Compound  Theory  Remark  Migration barrier (along [1-20]) [eV]  Migration barrier (along [21-5]) [eV]  Migration barrier in the easiest direction minus the bulk's [eV]  Migration barrier in the easiest direction minus the bulk's, plus the segregation energy [eV]
diffusion of the Mo vacancy along the (211) twin boundary in C11b MoSi2  DFT-r2SCAN  not checked against measurements  3.33  3.33  -2.57  -3.27